- trigonal Zr₃S₂Se₂Te₂ (space group P3m1, no. 156), 26% unlike-species pairs, P3m1 ordering: rev-vdW-DF2 (remark: doubtful: a label or description may not fit the structure that was computed) energy relative to the P3m1 order with 16% unlike pairs -19.44 meV/atom